DFT results

Mg6ZnO7 (space group C2/m) / SevenNet-l3i5 (machine-learned potential) (remark: without LO-TO splitting) / top zone-centre optical mode: 591 1/cm